Simulation summary

- PbSc2Te4 in Pnma: r²SCAN+rVV10 electrons' distance to the next band at their edge 0.00 eV, holes' least distance to the next band, among the states near their edge 0.03 eV, hole mass in the lightest direction 0.33 mₑ, hole mass in the heaviest direction 0.84 mₑ, distance from the holes' edge to the other spin's 0.00 eV, holes' distance to the next band at their edge 0.13 eV
- Sc2GeTe4 in R-3m: DFT-r2SCAN electrons' distance to the next band at their edge 0.05 eV, holes' least distance to the next band, among the states near their edge 0.48 eV, hole mass in the lightest direction 0.41 mₑ, hole mass in the heaviest direction 0.57 mₑ, distance from the holes' edge to the other spin's 0.00 eV, holes' distance to the next band at their edge 0.65 eV
- Ti3O3N2 in Cmcm: DFT-r2SCAN electrons' distance to the next band at their edge 0.20 eV, holes' least distance to the next band, among the states near their edge 0.35 eV, hole mass in the lightest direction 0.78 mₑ, hole mass in the heaviest direction 1.67 mₑ, distance from the holes' edge to the other spin's 0.00 eV, holes' distance to the next band at their edge 0.45 eV